Calculated properties

* rutile SnO2 (P42/mnm), Al on Sn's site: DD-RSH-CAM off-center displacement of Al (charge state +3) 1.26 Å